We ran r2SCAN+rVV10 with independent particles and HSE06's gap, at long wavelengths on chalcopyrite ZnGeP2 (I-42d) and found that its long-wavelength birefringence in the independent-particle approximation is 0.020 and its static refractive index in the independent-particle approximation is 3.15. Experiment gives it a size of the birefringence of 0.039 (single crystal, positive uniaxial) and a refractive index of 3.1 (chalcopyrite, mid-infrared).
We ran r2SCAN with independent particles and G0W0's gap, at long wavelengths on Si2BP (I-42d) and found that its long-wavelength birefringence in the independent-particle approximation is 0.074 and its static refractive index in the independent-particle approximation is 3.10.